WC gives Sc5PSe4 (space group I4/m, no. 87) (at 8 GPa) an electronic density of states near the Fermi level (within about 0.2 eV) of 0.481 states/eV per atom.